First-principles data

compound; space group; functional; remark; formation energy from the elements [eV per atom]
NiRu2; P-3m1; rSCAN; doubtful: it includes the strain energy of another functional's geometry; 0.17
AlCCrTi; P6_3mc; DFT-PBE; -; -0.48
AsCa4KO3; P-6m2; DFT (r2SCAN); -; -2.12
CoZn3V8O16; P1; PBE+U; -; -2.33
AsIrPPb; P3m1; WC; -; 0.04
NbO4V; P-4m2; DFT-PBE; doubtful: it includes the strain energy of another functional's geometry; -2.34
N5Nb2Ta2Ti; C2/m; SevenNet-l3i5 (machine-learned potential); -; -1.12
MgSiN2; P-6m2; DFT-PBEsol; -; -0.63
MnMo2CoGe2; P3m1; vdW-DF-cx; doubtful: it includes the strain energy of another functional's geometry; -0.04
ordered Sn0.5Ge0.5Sb2Te4; P1; SevenNet-l3i5+D3(BJ) (machine-learned potential); -; -0.08
ordered In0.75Al0.25As0.75Sb0.25; Pmm2; DFT-PBEsol; -; -0.19
GePdTa; P4/nmm; DFT-PBE; -; -0.21
Al2BaMg2; Cm; DFT-PBE; -; -0.09
Na2CoS2O6; C2/m; PBE+U; -; -1.81
As2In7P4Sb; Cm; PBE+D3(BJ); -; -0.15
ordered NiGe0.125Si0.875; Pm; DFT-PBE; -; -0.47
AlN5Y4; C2/m; MACE-MPA-0 (machine-learned potential); -; -1.47
Mo3Te8Zr; Pm; rVV10; -; -0.27
ordered PbGe0.5Si2.5; Cm; PET-MAD-S 1.6 (machine-learned potential); -; 0.27
BAlAsSb; P3m1; r²SCAN+rVV10; -; -0.03
BCoPd; Ima2; PET-OMat-S (machine-learned potential); -; -0.04
ordered RuGe0.5Si0.5; P2_1; DFT (r2SCAN); -; -0.45
Hf2GeO6; P-3m1; DFT-PBEsol; -; -2.76
Au2F3I3K2; Fmm2; DFT-PBE; -; -1.20